When zirconium germanate (space group No. 12) is calculated with PBEsol, the elastic Debye temperature is 349.7 K.

We ran r²SCAN on RbSc2Cl7 (space group Cmmm) (-1.5% biaxial strain in the (001) plane) (remark: without LO-TO splitting) and found that its highest zone-center phonon frequency is 322 cm⁻¹.

We ran r2SCAN+D3(BJ) on MgCd2S2Se (space group No. 119) and found that its hole mass (harmonic mean over directions) is 0.446 m_e.

We ran HSE06 on Cs2RbTlCl4 (space group No. 139) (-2% axial strain in the [001] direction) (remark: without LO-TO splitting) and found that its highest zone-center phonon frequency is 145 cm⁻¹.

When Pb4MgS5 (space group No. 166) (0.5 GPa) is calculated with LAK, the computed band gap is 0.96 eV.

When MnPd2 (space group No. 71) is calculated with HSE06 (remark: not the ground state; without LO-TO splitting), the highest zone-center phonon frequency is 198 cm⁻¹.

We ran PBEsol on Si2CGe (space group P3m1) (+0.8% biaxial strain in the (0001) plane) (remark: doubtful) and found that its Drude plasma energy (along c) is 2.196 eV.

We ran PBEsol on Ti3Mo3AgCu (space group R3) and found that its density of states within about 0.2 eV of the Fermi level is 1.067 states/eV per atom, its shear modulus (Hill average) is 69.44 GPa, its Young's modulus (Hill average) is 184.9 GPa, its elastic constant C11 is 279.6 GPa, its elastic constant C12 is 146.7 GPa and its elastic constant C13 is 135.7 GPa.